We ran GGA-PBEsol on a neutral Cu vacancy (next to 2 Cu, 4 In and 6 Ni) in Ni5Cu3In4 [P2/m] (24-atom cell, from the pure elements) and found that its defect formation energy is 1.0 eV.